- LiSH in Ama2, no. 40: DFT-r2SCAN (remark: without LO-TO splitting) highest optical phonon frequency at Γ 2659 cm-1
- Th2SiP6O21 in P-3c1, no. 165: DFT-r2SCAN (remark: without LO-TO splitting) highest optical phonon frequency at Γ 1286 cm-1